Calculated properties

| Formula | Symmetry | Functional | Result |
|---|---|---|---|
| V2RuIr | #71 | r2SCAN | volume 13.6 Å³/atom |
| SrCaCrNbO6 | #7 | r2SCAN+U shifted to the HSE06 gap | onset of direct absorption at 1 per μm 4.15 eV; calculated onset above band gap 0.20 eV; onset of direct absorption at 10 per μm 4.50 eV; direct absorption at 589 nm 0.00 per μm; efficiency of an ideal solar cell 0.5 μm thick by direct absorption 0.0 % |
| Mg4NiZn3 | #123 | r2SCAN | unscreened plasma energy of free electrons 6.84 eV; least unscreened plasma energy over polarisations 5.98 eV; lowest plasmon 12.23 eV; plasmonic quality −ε1/ε2 at 633 nm 1.4; sunlight absorbed by an opaque piece 18 %; daylight through a 10 nm film 20 % |
| Sr2Pd4AuGe3 | #115 | r2SCAN | plasma frequency 4.60 eV; rms Fermi velocity 6.06 ×10⁵ m/s; resistivity times mean free path 14.5 ×10⁻¹⁶ Ω m²; lowest plasma frequency 3.16 eV; highest plasma frequency 5.18 eV; resistivity times mean free path along best axis 11.5 ×10⁻¹⁶ Ω m² |
| HfV2Mo | #71 | r2SCAN | mean Bader basin volume (Hf) 15.7 Å³; mean Bader basin volume (V) 14.3 Å³; mean Bader basin volume (Mo) 21.3 Å³ |
| Pb2HgF6 | #71 | r2SCAN shifted to the HSE06 gap | onset of direct absorption at 1 per μm 4.45 eV; calculated onset above band gap 0.27 eV; onset of direct absorption at 10 per μm 4.77 eV; direct absorption at 589 nm 0.00 per μm; efficiency of an ideal solar cell 0.5 μm thick by direct absorption 0.0 % |
| KGd2AgS4 | #63 | r2SCAN shifted to the HSE06 gap | calculated onset above band gap 0.39 eV; onset of direct absorption at 10 per μm 3.39 eV; direct absorption at 589 nm 0.00 per μm; efficiency of an ideal solar cell 0.5 μm thick by direct absorption 8.0 % |
| Ca6PN2I3 | C2/m | r2SCAN+rVV10 | formation energy -1.48 eV/atom |
| Ba2GeSb4S10 | #135 | r2SCAN+rVV10 | band centre from the valence band top (filled shells, Sb 5s) -8.25 eV; electrons per atom (filled shells, Sb 5p) 2.4; electrons per atom (filled shells, S 3p) 4.8; band centre from the valence band top (filled shells, S 3p) -2.40 eV |
| CsGdNiO3 | Cmcm | HSE06 | sizes of the largest moments within atomic spheres (Gd) 6.87 μB; sizes of the largest moments within atomic spheres (Ni) 1.60 μB |
| CaPdAu2Ga4 | #166 | r2SCAN | absorption of a small sphere in water (400 to 700 nm) 13 μm²/μm³; absorption of a small sphere in water (700 to 1350 nm) 2.6 μm²/μm³ |
| Sc2Pd2Zn3 | #12 | r2SCAN | formation energy -0.64 eV/atom |
| Ba8RhPt2 | #12 | r2SCAN+rVV10 | calculated band gap 0.00 eV |
| MoGa5 | P6322 | r2SCAN | volume 15.6 Å³/atom |
| V2NiGa | #71 | r2SCAN | volume 12.8 Å³/atom |
| Sc6Co2Ir | #71 | r2SCAN | volume 18.7 Å³/atom |